Calculated properties

[revTPSS] B1 ScN: isotropic aggregate VP = 10.03 km s⁻¹, isotropic aggregate VS = 6.234 km s⁻¹, Debye temperature from elastic wave velocities = 906.6 K [measured: Debye temperature = 721 K]
[PBEsol] In2BN3 (space group P63mc, no. 186): conduction-band effective mass = 0.08 m_0
[MACE-MPA-0 (machine-learned potential)] MgSnO2 (space group P21/m, no. 11) (remark: doubtful: it includes the strain energy of another functional's geometry): formation energy from the elements = -1.94 eV atom⁻¹
[PBE] HfSnO4 (space group Cmmm, no. 65), +0.8% (100) biaxial strain: d_max from Sn to its first coordination shell = 2.117 Å, strain component in the direction normal to (100) = -0.336 %
[PBE] fct FePt, -1% (001) biaxial strain: lowest ω_opt(Γ) (< 0 if imaginary) = 155.0 cm^-1
[LDA] RbKMnF4 (space group I4mm, no. 107), +3% (100) biaxial strain: conduction-band effective mass = 0.49 m_0
[PET-OMat-S (machine-learned potential)] WMoO6 (space group Pmm2, no. 25), -1.2% (001) biaxial strain: strain energy = 5.628 meV/atom, direction-averaged in-plane stress σip (positive for tension) = -5.229 GPa
[revPBE] IrSn4 (space group Ccce), +1.5% biaxial strain in the (001) plane, other dimensions held: N(E) within ~0.2 eV of EF = 0.389 states/eV per atom
[PBE] Li3Ga (space group Fm-3m, no. 225): N(E) within ~0.2 eV of EF = 0.387 states/eV per atom, modulus of rigidity (Hill average) = 16.66 GPa, Hill Young's modulus EH = 41.17 GPa, elastic constant C11 = 58.35 GPa, elastic constant C12 = -2.15 GPa, elastic constant C13 = 21.45 GPa
[PBE] MoReTe4, atomically thin sheet: work function φ = 4.43 eV
[PBEsol] Ga2AlAs3 (space group P3m1, no. 156), at the lattice parameters of Ga2AlP3: lowest ω_opt(Γ) (< 0 if imaginary) = 41.92 cm^-1, one-third of the trace of the high-frequency dielectric tensor = 10.95, long-wavelength refractive index n∞ averaged over polarisation directions = 3.308
[r2SCAN] LiNbSe3 (space group C2/m): volume per atom = 22.7 A^3/atom